Simulation summary

We ran r2SCAN on a Mg atom occupying a Si lattice site complexed with the C vacancy in 4H-SiC (4H polytype, charge 0, Cs symmetry, local vibrational mode: the 3rd highest of 3, mostly of atoms other than the defect's Mg, in a phonon gap) (remark: its lab check passed, but had no case like this) and found that its isotope shift of the harmonic wavenumber (²⁶Mg in place of ²⁴Mg at the defect's Mg) is -0.7 cm-1 and its isotope shift of the harmonic wavenumber (¹³C in place of ¹²C at a nearby C) is -12.8 cm-1.
We ran r2SCAN on a Si atom occupying an Al lattice site complexed with a Si atom occupying an Al lattice site in zinc blende AlAs (F-43m) (charge 0, Cs symmetry, local vibrational mode: the 6th highest of 6 found about its light atoms, in a phonon gap) (remark: its lab check passed, but had no case like this; the defect has a further local mode, which wasn't calculated) and found that its isotope shift of the harmonic wavenumber (³⁰Si in place of ²⁸Si at both of the defect's Si) is -4.2 cm-1.
When Al on Ga's site next to interstitial N in wurtzite GaN (P63mc) (charge 0, C1 symmetry, local vibrational mode: the 3rd highest of 6, in a phonon gap) is calculated with r2SCAN (remark: its lab check passed, but had no case like this), the isotope shift of the harmonic wavenumber (¹⁵N in place of ¹⁴N at the defect's N) is -3.0 cm-1 and the isotope shift of the harmonic wavenumber (¹⁵N in place of ¹⁴N at an N 1.37 Å from the defect's N) is -4.6 cm-1.
We ran r2SCAN on an Al atom occupying an In lattice site complexed with a N atom occupying an O lattice site in bixbyite In2O3 (charge 0, C1 symmetry, local vibrational mode: the 3rd highest of 3, in a phonon gap) (remark: its lab check passed, but had no case like this) and found that its isotope shift of the harmonic wavenumber (¹⁵N in place of ¹⁴N at the defect's N) is -0.4 cm-1 and its isotope shift of the harmonic wavenumber (¹⁸O in place of ¹⁶O at an O 2.01 Å from the defect's Al) is -4.1 cm-1.